Simulation summary

Calculations on tetragonal dimagnesium titanate with DFT-r2SCAN yield a ratio of bulk modulus to shear modulus of 2.03, a longitudinal acoustic velocity of 8.64 km s⁻¹, a vt of 4.71 km s⁻¹, an average elastic wave velocity vm of 5.25 km s⁻¹, a θD of 710 K and a minimum phonon thermal conductivity of 2.1 W/(m·K). Measurements on Mg2TiO4 (spinel, Fd-3m) find a longitudinal speed of sound of 8.48 km/s (polycrystal) and a transverse speed of sound of 4.67 km/s (polycrystal). With r²SCAN+U, we obtain for MnTiSb2O8 (Cmmm, orthorhombic) a bandgap pressure coefficient αP of 3.2 meV/GPa, a theoretical ∂Eg/∂(ln V) of -0.59 eV, a theoretical volume deformation potential of the minimum direct band gap of -0.30 eV, a slope of ln(magnetic moment) vs. ln(volume) of 0.10 and a K of 184 GPa. With DFT-r2SCAN, we obtain for Rh6In2C (P4/mmm, tetragonal) an interband ε2 at 3 eV of 13 and an interband ε2 at 5 eV of 7.1. With r²SCAN+rVV10, we obtain for Na3LuI6 (C2, monoclinic) a mean atoms-in-molecules (AIM) charge on Na of 0.86 e, a mean atoms-in-molecules (AIM) charge on Lu of 1.94 e and a mean atoms-in-molecules (AIM) charge on I of -0.76 e. With DFT-r2SCAN, we obtain for CaSc3Ru2 (P4/mmm, tetragonal) a N(EF) of 0.54 per eV per atom. Calculations on NbRhIrZn (I-4m2, tetragonal) with DFT-r2SCAN yield an unscreened free-carrier plasma energy ħω_p of 5.14 eV, a smallest principal Drude plasma energy ħω_p of 3.06 eV, a first (lowest) plasmon energy of 14.19 eV, an absorptance averaged over the solar spectrum in the opaque limit of 43 %, a luminous transmittance T_lum for a 10 nm thin film of 15 % and a hyperbolic bandwidth of 0.70 eV. With r²SCAN+U, we obtain for MnZr(AsO4)2 (I-4m2, tetragonal) a modulus of rigidity of 68.1 GPa, an E-modulus of 179 GPa, a Poisson's ratio σ of 0.31, a ρ of 4.97 g cm⁻³, a K of 155 GPa and an elastic anisotropy (universal index) of 1.0. Calculations on Sc2ZrIr (Cmcm, orthorhombic) with DFT-r2SCAN yield a N(EF) of 0.89 per eV per atom. With DFT-r2SCAN, we obtain for LaAu2In (P6_3/mmc, hexagonal) an average volume per atom of 23.9 Å³ per atom. With DFT-r2SCAN, we obtain for Pt3Ga4 (C2/m, monoclinic) a density of states at the Fermi energy including spin-orbit interaction of 0.34 per eV per atom. Calculations on Cs4PtAs2 (R-3m, rhombohedral) with r²SCAN+rVV10 yield an average volume per atom of 43.4 Å³ per atom. With DFT-r2SCAN, we obtain for Y3Ir3Ga (Cmcm) a mean atoms-in-molecules (AIM) charge on Y of 1.68 e, a mean atoms-in-molecules (AIM) charge on Ir of -1.75 e and a mean atoms-in-molecules (AIM) charge on Ga of 0.20 e. Calculations on Bi2Sn2Te2S3 (P-3m1) with r²SCAN+rVV10 yield a density-of-states mass of conduction electrons of 0.13 mₑ, an effective DOS Nc (T = 300 K) of 1.2e+18 cm⁻³, an energy separation to the next conduction band of 0.87 eV, an effective mass of holes of 0.20 mₑ, a valence-band density-of-states effective mass of 0.20 mₑ and an effective density of states for holes at T = 300 K of 2.2e+18 cm⁻³. Calculations on CaCoGe2 (Cmcm, orthorhombic) with DFT-r2SCAN yield a bulk modulus K of 90 GPa. With r²SCAN+rVV10, we obtain for LaYScTe3 (P2_1/m, monoclinic) a density of states at the Fermi energy including spin-orbit interaction of 0.42 per eV per atom. Calculations on NiPd3Ga2 (Ibam) with DFT-r2SCAN yield a theoretical band gap of 0.00 eV. With DFT-r2SCAN, we obtain for Au5Zn4Bi (P4/mmm, tetragonal) an electric field gradient (EFG) Vzz at bismuth nuclei of 31.4 ×10²¹ V/m², an asymmetry parameter of the electric field gradient at Bi of 0.00, a magnitude of the Bi quadrupole coupling constant of 320 MHz and a highest ν_NQR(Bi) of 53.4 MHz. With DFT-r2SCAN, we obtain for SrTa4S8 (C2/m, monoclinic) a slope of ln(magnetic moment) vs. ln(volume) of 0.61 and a K of 47.6 GPa. Calculations on YVFe2 (P4/mmm) with DFT-r2SCAN yield a saturation magnetization of 0.48 T and a spin polarization ratio at the Fermi level of -45 %. With r²SCAN + SOC, we obtain for kesterite copper zinc silicon selenide a SOC-induced split-off energy of the valence band of 0.13 eV, a SOC-induced valence-band spin splitting of 7 meV, a k-linear spin-splitting coefficient of the valence band of 0.18 eV Å and a SOC-induced conduction-band spin splitting of 0.00 meV. With DFT-r2SCAN, we obtain for SrCa2SbO6 (P1, triclinic) an average volume per atom of 14.7 Å³ per atom. With DFT-r2SCAN, we obtain for AuGaAl (P4_2/mmc, tetragonal) a mean atoms-in-molecules (AIM) charge on Au of -2.38 e, a mean atoms-in-molecules (AIM) charge on Ga of 0.53 e and a mean atoms-in-molecules (AIM) charge on Al of 1.84 e. With DFT-r2SCAN, we obtain for La3AuAl3 (C2/m) an average volume per atom of 26.9 Å³ per atom. With DFT-HSE06, we obtain for NpTe2Br2 (C2/m, monoclinic) a theoretical Eg^dir of 0.94 eV.